Compound  Space group  System  Functional  Remark  Result
FeRu₆Sb  P4/mmm  -  PET-OMat-S (machine-learned potential)  -  frequency of the lowest Γ-point optical mode (negative values denote imaginary frequencies) 83.16 1/cm
MnAl6  Cmcm  -1.5% uniaxial strain along [001]  r2SCAN meta-GGA  -  average volume per atom 14.8 Å^3/atom
PbIn₂O₄  Fd3̄m  -  DFT (PBEsol)  without LO-TO splitting  highest phonon wavenumber at q = 0 (without LO–TO splitting) 550 1/cm
TaCoNi₂  P4/mmm  -  HSE06 hybrid DFT  -  enthalpy of formation -0.10 eV/atom